First-principles data

B2PS (space group P-3m1, no. 164) by r2SCAN+rVV10 -> enthalpy of formation -0.42 eV atom⁻¹
LaCu2Au4 (space group Cmcm) by DFT (r2SCAN) -> enthalpy of formation -0.45 eV atom⁻¹
Sr3AgNb3O11 (space group Cmc21) by DFT (r2SCAN) -> enthalpy of formation -2.92 eV atom⁻¹
Ni3VO5 (space group C2/m, no. 12) by r2SCAN+U -> enthalpy of formation -1.63 eV atom⁻¹